LiFe4N4 [P21/m], (011) facet by DFT-r2SCAN => workfunction 4.47 eV
Ru2MnAl [Fm-3m], (331) surface by DFT-r2SCAN => workfunction 4.47 eV
ε-diiron nitride [P-31m], (11-21) facet by DFT-r2SCAN => workfunction 4.52 eV
ordered AuGa1.5Al0.5 [P4/nmm], (101) facet by DFT-r2SCAN => workfunction 4.49 eV
MnCoAl2 [I4/mmm], (101) surface by DFT-r2SCAN => workfunction 3.84 eV
Nb2Mn [P42/mnm], (201) facet by DFT-r2SCAN => workfunction 3.85 eV
Ti2NbTc [Fm-3m], (311) facet by DFT-r2SCAN => workfunction 3.53 eV
V6SiC3 [P21/m], (10-3) surface by DFT-r2SCAN => workfunction 3.87 eV
rutile NbO2 [P42/mnm], (100) surface by DFT-r2SCAN => workfunction 4.93 eV
Heusler Ni2FeSn, (311) facet by DFT-r2SCAN => workfunction 4.36 eV
Cu5In3 [Pmm2], (100) facet by DFT-r2SCAN => workfunction 4.27 eV
TiMnH [P4/mmm], (113) surface by DFT-r2SCAN => workfunction 3.51 eV